When RhF3 [Fd-3m] is calculated with r2SCAN meta-GGA, the bulk modulus is 50 GPa.